Simulation summary

DFT (PBEsol) run on t-ZrO2, substitutional phosphorus on the oxygen site, sublattice concentration 1/16 finished: ΔE_sub = 8.43 eV